{"formula": "Pb5CdSn2S8", "sg": "Cm, monoclinic", "case": "at the lattice parameters of Pb5CdSn2Se8", "xc": "DFT (r2SCAN)", "mean distance to the nearest neighbour [Å]": 2.681, "mean distance from the S site to its 6 nearest neighbours [Å]": 3.070}